Calculated properties

AlB2P3 (P63mc); PBEsol; average DOS within approximately ±0.4 eV of the Fermi level 0.113 states/eV per atom